Simulation summary

LAK on r2SCAN geometries predicts that a Ga atom (bonded to 4 O; to 5 O without the defect; 3.78 Å from the defect) at interstitial H (charge -1; as a hydroxyl; nearest metals Ga at 2.4 Å, Zn at 2.5 Å, Ga at 2.5 Å, Zn at 2.7 Å and Zn at 2.8 Å) in amorphous phase of InGaZnO4 (3 K/ps quench) (remark: such values missed their lab check; a learned potential made the glass; it may ionize in a larger cell; metals trap two of the electrons, and in HSE06 such forms are almost never as stable as charge +1; includes a lasting rearrangement of the glass) has a nuclear quadrupole coupling constant C_Q of ⁷¹Ga of -13.6 MHz.